Within ωB97X-D3(BJ), gaseous BH3(OMe2)⁺ (doublet, cation of: (dimethyl ether)trihydridoboron) is found to have a max Hirshfeld ρ_spin (one lone H on the central B) of 0.25 and a Hirshfeld spin population on the dimethyl ether ligand of 0.11.
gaseous BH3(NCMe)⁺ (doublet, cation of: (acetonitrile)trihydridoboron) was studied in ωB97X-D3(BJ), where its max Hirshfeld ρ_spin (one lone H on the central B) equals 0.19 and its Hirshfeld spin population on the acetonitrile ligand equals 0.13.